{"compound": "Cr1 K2 Ni2 Se4", "space_group": "C2/m", "method": "r2SCAN", "Ni 3d contribution to N(E_F) in states per eV per Ni atom": 0.59, "Cr 3d contribution to N(E_F) in states per eV per Cr atom": 0.19, "Se 4p contribution to N(E_F) in states per eV per Se atom": 0.22}
{"compound": "Ba1 Ce2 O4", "space_group": "Pnma", "method": "r²SCAN+U", "avg. Bader vol. (Ba) [Å3]": 23.6, "avg. Bader vol. (Ce) [Å3]": 18.2, "avg. Bader vol. (O) [Å3]": 15.6}
{"compound": "Ba6 Mg1 Pd1", "space_group": "Amm2", "method": "r2SCAN", "modulus of rigidity (G) [GPa]": 5.1, "Young's modulus of elasticity [GPa]": 13.1, "Poisson's ratio ν": 0.29, "crystal density [g cm⁻³]": 3.78, "bulk modulus B [GPa]": 10.3, "universal anisotropy factor A_U": 1.5}
{"compound": "F1 Mn4 O7", "space_group": "P1", "method": "r²SCAN+U", "number of 3d electrons per manganese atom in filled states": 4.8, "manganese 3d band centre (filled states only, Fermi level at zero) [eV]": -4.75, "number of 2p electrons per oxygen atom in filled states": 4.9, "oxygen 2p band centre (filled states only, Fermi level at zero) [eV]": -3.86, "number of 2p electrons per fluorine atom in filled states": 5.6, "fluorine 2p band centre (filled states only, Fermi level at zero) [eV]": -6.11}
{"compound": "Sc4In2O9", "space_group": "P-3c1", "method": "r2SCAN", "modulus of rigidity (G) [GPa]": 79.3, "Young's modulus of elasticity [GPa]": 208, "Poisson's ratio ν": 0.31, "crystal density [g cm⁻³]": 5.08, "bulk modulus B [GPa]": 183, "universal anisotropy factor A_U": 0.10}
{"compound": "Ir1 O8 Sc2 Y1", "space_group": "Cmmm", "method": "HSE06", "max abs(m) in Ir atomic spheres [Bohr magnetons]": 0.87, "max abs(m) in O atomic spheres [Bohr magnetons]": 0.23}
{"compound": "Ge3 Sc1", "space_group": "Cmcm", "method": "r2SCAN", "nearest-neighbour spacing d(Ge–Ge) [Å]": 2.50, "nearest-neighbour Sc–Ge distance [Å]": 2.84}
{"compound": "As3 La2 Pd6", "space_group": "P-62m", "method": "r2SCAN", "avg. Bader vol. (La) [Å3]": 21.0, "avg. Bader vol. (Pd) [Å3]": 19.0, "avg. Bader vol. (As) [Å3]": 18.8}
{"compound": "Ba6 I2 Se3", "space_group": "C2/m", "method": "r²SCAN+rVV10", "V/N [Å3/atom]": 41.6}
{"compound": "Be1 Cs1 Sc1 Se3", "space_group": "Cmcm", "method": "r²SCAN+rVV10", "energy separation ΔE to the next valence band [eV]": 0.16}
{"compound": "Ca1 Mo2 O11 Se2", "space_group": "P-1", "method": "r²SCAN+rVV10 shifted to the HSE06 gap", "direct-transition absorption onset at α = 1 × 10⁴ cm⁻¹ [eV]": 3.83, "calculated excess of the optical onset over the energy gap [eV]": 0.14, "direct-transition absorption onset at α = 10 × 10⁴ cm⁻¹ [eV]": 4.24, "direct absorption coefficient at 589 nm [per μm]": 0.00, "theoretical maximum power conversion efficiency of a 0.5 μm thick solar cell from direct absorption [%]": 0.2}
{"compound": "As2 Ga1 O7 Rb1", "space_group": "P-1", "method": "HSE06", "calculated band gap [eV]": 5.00}
{"compound": "BaSnSiSe4", "space_group": "P21/m", "method": "HSE06", "calculated smallest valence-to-conduction band separation at the same k-point [eV]": 2.69, "calculated band gap including spin-orbit coupling [eV]": 2.45, "calculated lowest direct energy gap with spin–orbit effects [eV]": 2.63}
{"compound": "Cl4 Cs2 F2 Mn1", "space_group": "I4/mmm", "method": "r²SCAN+U+rVV10", "band gap pressure coefficient [meV/GPa]": -78.6, "calculated dE_g/d ln V [eV]": 1.23, "calculated direct band gap deformation potential ∂E_g,dir/∂ln V [eV]": 1.23, "relative change in magnetic moment per unit volumetric strain, (dM/M)/(dV/V)": 0.09, "bulk modulus B [GPa]": 15.7}
{"compound": "Cr1 Mn2 O6 Ta1", "space_group": "R3", "method": "r²SCAN+U", "n-type DOS effective mass [m_0]": 6.3, "conduction-band effective DOS at 300 K [per cm³]": 4e+20, "ΔE to next CB (same spin) [eV]": 0.00, "m_h* [m_0]": 8.1, "density-of-states mass m_d* for holes [m_0]": 11, "effective density of states in the valence band at 300 K [per cm³]": 8.9e+20}
{"compound": "MgGaGe", "space_group": "R-3m", "method": "r2SCAN", "absorption cross section per unit volume of a small sphere in water from 400 to 700 nm [μm²/μm³]": 8.6, "absorption cross section per unit volume of a small sphere in water from 700 to 1350 nm [μm²/μm³]": 3.4}